Simulation summary

Task: estimate the r2SCAN+rVV10 result for the CaS(100)/Ca₄As₂O(001) interface.
Answer: work of separation 0.506 J/m^2, shortest distance across the interface 2.93 Å and dipole-induced potential shift at the interface -0.260 eV

Task: estimate the r2SCAN+rVV10 result for P-6m2 LiPd(0001) on Fm-3m InTe(100), fit 2.
Answer: work of separation 1.63 J/m^2, shortest distance across the interface 2.56 Å and work function of LiPd minus that of InTe -0.629 eV